## amorphous Si2N2O with 1.7 NH2, 3.4 OH and 3.4 NH per nm², reaction Ru(tmm)(CO)3 → Ru(tmm)(CO)2* + CO (Ru(tmm)(CO)3 = tricarbonyl(trimethylenemethane)ruthenium), 1.18 nm² cell, gas at 10 Pa
transition-state theory on optB88-vdW//r2SCAN+rVV10 results
remark: r2SCAN+rVV10 missed its lab check on sticking probabilities; its edge-sharing tetrahedra may be unusually reactive; one patch of a glass that a learned potential made; the slab has a lower form; with estimated vibrations
activation energy for reaction out of the adsorbed state from the Arrhenius equation at 250 °C: 1.58 eV
log10 of the forward rate constant from the adsorbed state (s⁻¹) at 250 °C: -1.8
log10 of the reverse rate constant in s⁻¹ at 250 °C: 9.2
lg of the reactive collision probability at the surface at 250 °C: -11.8

## alpha-cristobalite SiO₂ (101) surface carrying 4.9 × 10¹⁴ single silanols/cm², band of the antisymmetric Si-O stretch of O bonded to two Si (one mode per cell) at the reacting site after the step O-H* + Si(nPr)Cl3 → O-Si(nPr)Cl2* + HCl, cell area 1.6 nm²
rev-vdW-DF2 results
remark: not checked against measurements; the product may have lower forms
IIR per cell (E ⊥ surface): 300 km/mol

## the reaction Ti(CH3CH(CH3)OH)(CH3CH(CH3)O)3(NH)* → Ti(CH3CH(CH3)O)3(NH)* + CH3CH(CH3)OH* on N/Ti-terminated TiN(100)
rev-vdW-DF2 results
remark: this method puts whole depositions too far uphill
ΔEr (each adsorbed species calculated separately): -0.10 eV

## Si–N bond cleavage in the silicon nitride cluster model Si(NH₂)₂F-NHSiH₃ by F⁻ with NH₄⁺ in aqueous solution, associative route in 1 M pre-associated etchant with 3 extra explicit solvent waters
ωB97M-V/SMD//B3LYP-D4 results
remark: this method missed its lab check
ΔE_elec of the product complex vs. separated reactants: -146.2 kJ/mol

## gas-phase dissociative electron attachment e⁻ + Ta(NtBu)(NMe2) → Ta(NtBu)⁻ + NMe2
PBE0-D3(BJ)//ωB97X-D3(BJ) results
remark: not checked against measurements
thermodynamic energy threshold E_thr at 0 K: 3.14 eV

## Pca21-phase ZrO₂ with yttrium on 6.25% of its cation sites, 1.56% of its O sites vacant to compensate and a further 3.12% vacant without compensation, zero stress, single Zr₃₀Y₂O₆₁ SQS, single domain, axis 1 ∥ long axis, axis 3 ∥ P (fluorite reference)
r2SCAN+rVV10 results
remark: not checked against measurements
second-order elastic constant C44: 80 GPa
second-order elastic constant C55: 78 GPa
second-order elastic constant C66: 107 GPa

## free-standing (110)-cut membrane of rutile-structured SnO₂ (P42/mnm) comprising 4 cationic layers, both in-plane lattice parameters strained by -2%, bare faces
LDA on r2SCAN+rVV10 geometries results
remark: not checked against measurements
specific surface energy (mean of both faces, relative to the equally strained crystal): 1.34 J/m²
energy relative to the bulk rutile (P42/mnm) phase without strain: 462.4 meV per cation
energy of the equally strained crystal that it was cut from relative to the bulk rutile (P42/mnm) phase without strain: 31.6 meV per cation
absolute value of the vacuum-level discontinuity across the film: 0.01 eV

## transition state 3 of the In(OH)₂(H₂O)-NHIn(OH)₂(H₂O) + HF₂⁻ reaction in water (In–N scission pathway, cluster model of InN), 3 further explicit waters, etchant at 1 mol/L, a path on which the metal first binds the new group; at this point: In-N breaks
ωB97M-V/SMD//B3LYP-D4 results
Wiberg bond index of the In–N bond to the leaving group: 0.11
q_IAO(central In): 1.60 e
IAO partial charge of the leaving nitrogen atom: -1.03 e

## tetragonal (P42/nmc) ZrO2 with Er on 6.25% of the cation sites and compensating vacancies on 1.56% of the O sites, stress-free, one quasi-random Zr30Er2O63 cell
r2SCAN results
remark: not checked against measurements
ε∞ (mean): 5.01

## dissociative electron ionisation of isolated ZnF(NH₂) (products: ZnF, NH₂⁺, 2 e⁻)
ωB97M-V//ωB97X-D3(BJ) results
remark: not checked against measurements
thermodynamic energy threshold E_thr at 0 K: 14.63 eV

## clean RuAl(110), O atom (bonded to C, and to Al and Ru of the surface) of intact adsorbed acetic acid, coverage = 1.00/nm2
PBEsol ΔSCF on r2SCAN+rVV10 geometries results
remark: not checked against measurements
ΔEB(O 1s) relative to C-bonded O in AcOH gas with the surface's pre-adsorption work function added: -1.81 eV

## diffusion of the Rh vacancy along the coincidence interface of RhAl(110) with O-terminated α-quartz SiO2(0001), 10:6 coincidence cell, rotation angle 0°, SiO₂ strained by 0.9% and -1.1%
RPBE results
remark: the same calculation in r2SCAN missed its lab check; an idealized interface; metastable, as the host can rebuild around the defect
migration energy along [001]: 2.54 eV
migration energy along [11̄0]: 2.59 eV
minimum migration barrier over directions, relative to the bulk value: -0.65 eV
migration barrier in the easiest direction minus the bulk's, plus the segregation energy: -2.30 eV